DFT results

According to HSE06, a Hᵢ center in orthorhombic hafnium oxide (space group Pca2₁) (remark: a lower state may be missing; the host's gap may be too narrow) has a trap level E_t − E_v (+/-) of 4.05 eV and a trap depth E_c − E_t (+/-) of 2.03 eV.
At the PBEsol on r²SCAN geometries level, a single Sn atom inserted into an amorphous SiN:H network with 20 at.% H (averaged over the lowest-energy site in each cell) (remark: not checked against measurements; the glass is a bond-switching model; the guest binds to a flaw of the glass in some cells; inside a band) shows a trap level E_t − E_v (4+/2+) of -0.49 eV.
According to G0W0 from r²SCAN + r²SCAN+rVV10 relaxation energies, an Ir_W center in 2H-tungsten diselenide (remark: spin-orbit coupling matters here, and is left out; less sure for a partly filled d or f shell; not converged with the cell's size; not checked against measurements) has a trap level E_t − E_v (+/0) of 0.60 eV and a trap level E_t − E_v (0/-) of 0.94 eV.
At the DD-r²SCAN level, Oᵢ-Si_La in hexagonal lanthanum oxide (space group P-3m1) (lowest-energy configuration for each charge state) (remark: the pair may not be bound; not checked against measurements) shows a trap level E_t − E_v (2+/+) of 1.53 eV, a linear pressure coefficient of ε(+2/+1) − E_VBM of 10 meV/GPa and a pressure coefficient of the energy separation from the (+2/+1) level up to the CBM of -7 meV/GPa.